Compound & Space group & Method & Remark & Formation energy [eV/atom] \\
\hline
Cd$_{5}$S$_{4}$Te & I-4m2 & vdW-DF3-opt2 & doubtful: it includes the strain energy of another functional's geometry & -0.62 \\
Al$_{3}$MnTiZr$_{2}$ & P6mm & r2SCAN meta-GGA & doubtful & -0.39 \\
Cs$_{2}$SeS$_{2}$ & Cmc2$_{1}$ & DFT-LDA & - & -0.94 \\
SrAuNiZn & R3m & MACE-MPA-0 (machine-learned potential) & - & -0.32 \\